DFT results

compound & space group & case & theory & density of states within about 0.4 eV of the Fermi level [states/eV per atom] \\
\hline
hexagonal Ni$_4$BC & P$\bar{6}$m2, No. 187 & superlattice with a 1 + 1 repeat & LDA & 0.522 \\